Hf3Zr2C5(110) slab [I4/mmm], 4.6 Å slab
functional: HSE06
density of states N(E) averaged over approximately E_F ± 0.2 eV: 0.052 states/eV per atom

Ru4Ni [Immm]
functional: r2SCAN
density of states N(E) averaged over approximately E_F ± 0.2 eV: 0.914 states/eV per atom

Ti2MoAl3(100) slab [Cmmm], 8.1 Å slab
functional: PBEsol
density of states N(E) averaged over approximately E_F ± 0.2 eV: 0.614 states/eV per atom

NbVN2(100) slab [Imm2], 4.3 Å slab
functional: PBEsol
density of states N(E) averaged over approximately E_F ± 0.2 eV: 0.846 states/eV per atom

TiAl8(001) slab [I4/mmm], 5.8 Å slab
functional: PBEsol
remark: doubtful
density of states N(E) averaged over approximately E_F ± 0.2 eV: 0.604 states/eV per atom

Pt2Cu13(010) slab [P-1], 10.7 Å slab
functional: r²SCAN+SOC
density of states N(E) averaged over approximately E_F ± 0.2 eV: 0.366 states/eV per atom

V8Au(110) slab [I4/mmm], 18.8 Å slab
functional: PBEsol
density of states N(E) averaged over approximately E_F ± 0.2 eV: 1.227 states/eV per atom

ScZrSe, (101)-cut slab, ~10 Å thick, indexed on the ordered crystal's axes
functional: r2SCAN
density of states N(E) averaged over approximately E_F ± 0.2 eV: 0.922 states/eV per atom

CrB, (100)-cut slab, t ≈ 9 Å, outermost Cr atoms replaced with Ta
functional: HSE06
density of states N(E) averaged over approximately E_F ± 0.2 eV: 0.442 states/eV per atom

Ba2AuSi [R3m], (11-20) surface, 6.7 Å film
functional: r2SCAN
density of states N(E) averaged over approximately E_F ± 0.2 eV: 0.509 states/eV per atom

FeRhS4 [P21/c], (010) surface, 8.2 Å film
functional: PBEsol
density of states N(E) averaged over approximately E_F ± 0.2 eV: 0.511 states/eV per atom

SrSn2Ge2(10-11) slab [P-3m1], 10.6 Å slab
functional: PBEsol
remark: doubtful
density of states N(E) averaged over approximately E_F ± 0.2 eV: 0.406 states/eV per atom

V5Cr4Ni [P4/mmm]
functional: HSE06
density of states N(E) averaged over approximately E_F ± 0.2 eV: 0.582 states/eV per atom

TiTaMo4 [Cmmm], (100) surface, 8.9 Å film
functional: HSE06
remark: doubtful
density of states N(E) averaged over approximately E_F ± 0.2 eV: 0.643 states/eV per atom

Mn3Co2 [C2/m], (001) surface, 11.6 Å film
functional: PBEsol
remark: doubtful
density of states N(E) averaged over approximately E_F ± 0.2 eV: 1.327 states/eV per atom
spin polarization near E_F: -3.33 %
maximum atom-resolved spin moment: 2.181 μ_B

CaRuCuSi2(100) slab [I-4m2], 6.0 Å slab
functional: PBEsol
density of states N(E) averaged over approximately E_F ± 0.2 eV: 0.494 states/eV per atom

CaMgPt2Al, (100) film, about 10 Å thick, with Zn for the outermost Al
functional: PBEsol
remark: doubtful
density of states N(E) averaged over approximately E_F ± 0.2 eV: 0.419 states/eV per atom

Ru2CuAl3(010) slab [Cmmm], 6.2 Å slab
functional: HSE06
density of states N(E) averaged over approximately E_F ± 0.2 eV: 0.339 states/eV per atom

Pt2B, (10-11)-cut slab, t ≈ 10 Å, outermost Pt atoms replaced with Au
functional: MS1
density of states N(E) averaged over approximately E_F ± 0.2 eV: 0.293 states/eV per atom

Fe2CoNi(11-20) slab [R3m], 3.7 Å slab
functional: LDA
density of states N(E) averaged over approximately E_F ± 0.2 eV: 1.386 states/eV per atom
spin polarization near E_F: -73.63 %
maximum atom-resolved spin moment: 2.989 μ_B

TiRh2Si [I4/mmm], (100) surface, 7.8 Å film
functional: PBEsol
density of states N(E) averaged over approximately E_F ± 0.2 eV: 0.670 states/eV per atom

Sc5GeS5(100) slab [C2/m], 11.0 Å slab
functional: HSE06
density of states N(E) averaged over approximately E_F ± 0.2 eV: 0.334 states/eV per atom

Ti3Fe2Ga(110) slab [P4/mmm], 8.2 Å slab
functional: PBEsol
density of states N(E) averaged over approximately E_F ± 0.2 eV: 0.661 states/eV per atom

ZrCoSi [P4/nmm]
functional: HSE06
density of states N(E) averaged over approximately E_F ± 0.2 eV: 0.547 states/eV per atom

Ba7Sr4Ca, (10-10) film, about 12 Å thick (on the ordered crystal's own axes), with Eu for the outermost Ba
functional: PBEsol
density of states N(E) averaged over approximately E_F ± 0.2 eV: 1.607 states/eV per atom
spin polarization near E_F: 13.89 %
maximum atom-resolved spin moment: 7.313 μ_B

layered LiMoO2(10-10) slab [R-3m], 6.4 Å slab
functional: HSE06
density of states N(E) averaged over approximately E_F ± 0.2 eV: 0.240 states/eV per atom

Pd5S2(001) slab [C2/c], 13.4 Å slab
functional: HSEsol
density of states N(E) averaged over approximately E_F ± 0.2 eV: 0.303 states/eV per atom

Ba2Sr2Zn, (001)-cut slab, roughly 13 angstroms thick, using the ordered phase's crystallographic axes, outermost strontium atoms replaced by europium
functional: PBEsol
density of states N(E) averaged over approximately E_F ± 0.2 eV: 1.515 states/eV per atom
spin polarization near E_F: 37.50 %
maximum atom-resolved spin moment: 7.290 μ_B

V3Au2(110) slab [I4/mmm], 4.3 Å slab
functional: HSE06
density of states N(E) averaged over approximately E_F ± 0.2 eV: 0.579 states/eV per atom

AgCuIn2Bi2(110) slab [F222], 7.2 Å slab
functional: HSEsol
remark: doubtful
density of states N(E) averaged over approximately E_F ± 0.2 eV: 0.353 states/eV per atom

SrNiIn4 [Cmcm], (110) surface, 8.6 Å film
functional: r2SCAN
density of states N(E) averaged over approximately E_F ± 0.2 eV: 0.612 states/eV per atom

HfNb2Si2 [P4/mbm]
functional: HISS+SOC
density of states N(E) averaged over approximately E_F ± 0.2 eV: 0.156 states/eV per atom